[optB88-vdW//rev-vdW-DF2] Al(iPr-amd)(C2H5)2 adsorbed on the aluminum-terminated NiAl(100) slab, iPr-amd: N,N'-diisopropylacetamidinate (remark: the same calculation in rev-vdW-DF2 missed its lab check on binding energies; a bond is so stretched that an adsorbate may be little more than its pieces): harmonic Gibbs free energy of adsorption at 10 Pa and 200 °C = -0.55 eV, harmonic Gibbs free energy of adsorption at 10 Pa and 300 °C = -0.18 eV, harmonic Gibbs free energy of adsorption at 10 Pa and 400 °C = 0.19 eV
[RPBE//rev-vdW-DF2] CH3CH(CH3)NH2 adsorbed on θ-CuAl2(101) (Al/Cu-terminated) (remark: the same calculation in rev-vdW-DF2 missed its lab check on binding energies): harmonic Gibbs free energy of adsorption at 10 Pa and 200 °C = 0.78 eV, harmonic Gibbs free energy of adsorption at 10 Pa and 300 °C = 1.04 eV, harmonic Gibbs free energy of adsorption at 10 Pa and 400 °C = 1.29 eV